First-principles data

[DFT (r2SCAN)] Sr2MgGa2As4 (space group C2/m): average distance from Sr to its 7 nearest neighbors = 3.265 angstrom
[hybrid DFT (HSE06)] monoclinic SrGaF5 (space group No. 15): average distance from Sr to its 7 nearest neighbors = 2.471 angstrom
[DFT (r2SCAN)] Sr2GeAs2 (space group P21/c): average distance from Sr to its 7 nearest neighbors = 3.274 angstrom
[DFT-PBEsol] BaSr2RuO5 (space group Imm2): average distance from Sr to its 7 nearest neighbors = 2.683 angstrom